Calculated properties

With PET-MAD-S 1.6 (machine-learned potential), we obtain for Ca2ScAgTe4 (P2/m, monoclinic) a ΔEf of -1.4 eV atom⁻¹.